First-principles data

Calculations on RbBiO3 (Pm-3m) with r²SCAN, from the optical spectrum yield a plasma frequency of the Drude term of 2.51 eV. With PBEsol, from the optical spectrum, we obtain for Mg2PdSb (Fm-3m) (wavelength: 633, thickness: 10) a plasma frequency of the Drude term of 6.86 eV.